Calculated properties

Task: estimate the GW (G0W0 from PBE) result for cubic strontium titanium oxide [Pm-3m] ([110] axis strained uniaxially by -1%).
Answer: calculated electronic band gap 3.32 eV
In experiments on unstrained SrTiO3 (Pm-3m), the band gap is 3.2 eV (298 K).

Q: What does rigid-ion Morse (force field) give for ordered Sn0.25Si0.75O2 [C2]?
A: The V/N is 14.8 Å^3/atom.